Computed values

4H-SiC, H interstitial, 4H polytype, charge 0, spin 1/2, about C3v symmetry, nucleus: Si with 4 C at 1.88 to 1.89 Å, 3.95 Å from the atom with the most spin, mean of 3 alike; r2SCAN on HSE06 geometries (remark: this charge is never the stable one); site spin magnetisation (Voronoi-cell integration) 0.018 electrons
diamond cubic Si in Fd$\bar{3}$m, substitutional Mo impurity, charge -1, spin 1/2, about D2d symmetry, nucleus: Si with 4 Si at 2.35 to 2.36 Å, 4.51 Å from the atom with the most spin, mean of 8 alike; PBEsol on HSE06 geometries; site spin magnetisation (Voronoi-cell integration) 0.001 electrons
monoclinic HfO2 in P21/c, vacancy of Hf, charge -1, spin 1/2, about C1 symmetry, nucleus: Hf with 7 O at 1.91 to 2.73 Å, 2.73 Å from the atom with the most spin; DD-PBE0 on HSE06 geometries (remark: the state is in doubt); site spin magnetisation (Voronoi-cell integration) -0.004 electrons
quartz (SiO$_2$) in P3$_2$21, Sc incorporated on the Si sublattice, charge +1, spin 1, about C1 symmetry, nucleus: Si with 4 O at 1.61 to 1.66 Å, 1.66 Å from the atom with the most spin; DD-PBE0 on HSE06 geometries (remark: a lower, rearranged state exists); site spin magnetisation (Voronoi-cell integration) 0.002 electrons
β-Si3N4 in P63/m, interstitial O, charge -1, spin 1/2, about Cs symmetry, nucleus: Si with 1 O at 1.76 Å and 4 N at 1.77 to 1.92 Å, 1.76 Å from the atom with the most spin; r2SCAN on HSE06 geometries (remark: this charge is never the stable one); site spin magnetisation (Voronoi-cell integration) -0.011 electrons